formula & symmetry & case & functional & remark & site energy E_site of an impurity substituting for a host Mo atom in the step-edge row [eV] & relative energy of the step-bound adatom configuration (additional Mo atom taken at the bulk energy per atom) [eV] & E_site (solute adatom on the terrace, μ_Mo = E_bulk per atom) [eV] \\
\hline
Mo & Im-3m, No. 229 & lead as a solute on the (110) face, referenced to substitutional Pb on a mid-terrace Mo site in the topmost layer, unreconstructed stepped (5 4 -1) with 11.5 Å terraces and step edges parallel to [1-11], one Pb every 8.1 Å along the step direction & RPBE on rescaled PBEsol geometries & not checked against measurements & -0.30 & -0.33 & 0.25 \\